First-principles data

We ran revTPSS on BiIn₂SbO₈ (Immm, orthorhombic) (remark: doubtful: it includes the strain energy of another functional's geometry) and found that its energy of formation is -1.34 eV per atom.
We ran SCAN on AsSe (P21/c) (+2% uniaxial strain along [010]) and found that its hole mass (harmonic mean over directions) is 0.842 m_e.
We ran PBEsol on GaCu₄Y₅ (P4/mmm, tetragonal) and found that its density of states within about 0.2 eV of the Fermi level is 0.609 states/eV per atom.
We ran PBEsol on Fe₂MnSi (P4/mmm, tetragonal) (120° spiral spin structure) and found that its net moment is 0.00 μB per atom. In experiments on Fe2MnSi (L2_1, Fm-3m), the saturation moment per atom is 0.583 μB.
When RuCu2 (P-3m1) is calculated with r2SCAN, the energy of formation is 0.21 eV per atom.
We ran SevenNet-l3i5 (machine-learned potential) on Fe₂CuAuO₄ (P-6m2, hexagonal) and found that its elastic constant C44 is 21.84 GPa, its Poisson's ratio (Hill average) is 0.371, its longitudinal speed of sound in a polycrystal is 5.086 km/s, its transverse speed of sound in a polycrystal is 2.300 km/s and its elastic Debye temperature is 334.3 K.
When infinite-layer NiLaO₂ (P = 5 GPa) is calculated with r2SCAN, the change in volume is -2.975 %.
We ran HSE06 on hexagonal WSi2 (P6222) (+1% uniaxial strain along [0001]) and found that its computed smallest direct gap is 1.148 eV and its median energy of the optical transitions is 3.884 eV.